Calculated properties

## orthorhombic Mg₂Cd₅HgS₈ (Fmm2, #42)
rev-vdW-DF2 results
remark: doubtful: it includes the strain energy of another functional's geometry
energy of mixing from MgCd3S4 and MgHg3S4 in the P-4m2 structure: 0.657 meV/atom

## tetragonal Mg₂CdHg₅S₈ (I4̄2m, #121)
HSE06 results
energy of mixing from MgCd3S4 and MgHg3S4 in the P-4m2 structure: 0.654 meV/atom